r2SCAN gives tetragonal CSi5 [I-4m2, no. 119] a N(E) within ~0.2 eV of EF of 0.039 states/eV per atom.